Simulation summary

r2SCAN meta-GGA gives the (001) surface of Pt8CuAg13Au2 (space group Cm) a surface energy of 1.07 J/m2.
r²SCAN+rVV10 predicts that the (100) surface of LiSr4AgAs2Te2 (space group Pmmn) has a surface energy of 0.80 J/m2.